{"formula": "CHC(O)CCHO* + O* → CC(O)CCHO* + OH* step on the (100) surface of Ir", "xc": "harmonic transition-state theory on r2SCAN+rVV10//rev-vdW-DF2", "remark": "the same calculation in rev-vdW-DF2 missed its lab check on barriers", "common logarithm of the rate constant of the back reaction in s⁻¹ per site, at 300 °C and unit coverages": 8.9}
{"formula": "reaction Ru(chd)(CO)3* + O* → Ru(CO)3* + cyclo[CH(O)CH2CH2CHCHCH]* on Ru(0001)", "case": "chd: 1,3-cyclohexadiene", "xc": "harmonic transition-state theory on optB88-vdW//rev-vdW-DF2", "remark": "the same calculation in rev-vdW-DF2 missed its lab check on barriers; a ligand is bound by another atom than usual; only an estimate, as no saddle converged", "common logarithm of the rate constant of the back reaction in s⁻¹ per site, at 300 °C and unit coverages": -4.3}
{"formula": "loss of one I atom from adsorbed CH₃CH₂I to the Mo(110) surface, leaving C₂H₅* and I*, at an iodine precoverage of 5.3 atoms per nm²", "case": "1.12 nm² surface supercell", "xc": "harmonic transition-state theory on RPBE//rev-vdW-DF2", "remark": "the layer rearranges into a higher form than its reference, and a lower one may exist", "common logarithm of the rate constant of the back reaction in s⁻¹ per site, at 300 °C and unit coverages": 2.9}
{"formula": "reaction RhCp(CO)2* → Rh(cyclo[CCHCHCHCH])(CO)2* + H* on Rh(211)", "xc": "harmonic transition-state theory on RPBE//rev-vdW-DF2", "remark": "an adsorbate's ring lies on the surface, and has nearly left its metal; the barrier may be too low, as DFT didn't follow the whole path; it probably has a faster way to split", "common logarithm of the rate constant of the back reaction in s⁻¹ per site, at 300 °C and unit coverages": 9.8}
{"formula": "the reaction SiH3Cl* → SiH2Cl* + H* on Ni/Si-terminated NiSi(111) precovered with 1.9 (Cp) per nm²", "case": "1.54 nm² cell", "xc": "harmonic transition-state theory on rev-vdW-DF2", "remark": "this method missed its lab check on clean surfaces' barriers; the surface itself rearranges", "common logarithm of the rate constant of the back reaction in s⁻¹ per site, at 300 °C and unit coverages": 0.3, "log10 of the reactive sticking probability at 300 °C, assuming no blocking by the layer": -1.4}
{"formula": "dissociation of adsorbed HF into adsorbed F and H on Si-terminated Mo₃Si(110) precovered with 17.7 F per nm²", "case": "1.35 nm² surface supercell", "xc": "harmonic transition-state theory on r2SCAN+rVV10//rev-vdW-DF2", "remark": "the same calculation in rev-vdW-DF2 missed its lab check on clean surfaces' barriers; the surface itself rearranges; the layer rearranges into a higher form than its reference, and a lower one may exist; the barrier may be too high, as the path starts above the reactants' lowest state", "common logarithm of the rate constant of the back reaction in s⁻¹ per site, at 300 °C and unit coverages": -2.1}